DFT results

* dissociation of an isolated AlH(NH$_{2}$) molecule into Al(NH$_{2}$) and H⁻ upon capture of a free electron: ωB97M-V//ωB97X-D3(BJ) (remark: not checked against measurements) reaction threshold energy from thermochemistry at 0 K 0.84 eV